- AcFePoO6 (space group P-31c): r2SCAN+U average electron effective mass 0.84 m0